Simulation summary

The reaction Al* + 3 F* + 2 HBr(g) → Al vacancy + AlFBr2(g) + 2 HF(g) at a top Al atom (originally bonded to 3 F and 3 O) on α-Al₂O₃(0001) slab with a fluorinated surface holding 10.2 F per nm² (rebuilt surface, 1.37 nm² simulation cell) was studied in rev-vdW-DF2//r2SCAN+rVV10 (remark: r2SCAN+rVV10 missed its lab check on which materials etch; the starting site has a lower form; the surface has many rebuilt forms, and lower ones may exist), where its overall reaction energy per removed atom equals 4.52 eV.

Within HSE06-D3(BJ)//r2SCAN+rVV10, the etch reaction AlF3(s) + THF(g) → AlF3(THF)(g) of bulk AlF3 [R-3c] (remark: only r2SCAN+rVV10 has a lab check's verdict) is found to have an overall reaction energy per removed atom of 1.45 eV.

The reaction Zr* + 4 F* + 2 Hacac(g) → ZrF2(acac)2(g) + 2 HF(g) at the added Zr atom (originally bonded to 6 F) on β-ZrF₄(100) carrying one extra ZrF₄ formula unit (1.54 nm² surface cell) was studied in HSE06-D3(BJ)//r2SCAN+rVV10 (remark: r2SCAN+rVV10 missed its lab check on which materials etch), where its overall reaction energy per removed atom equals 1.21 eV.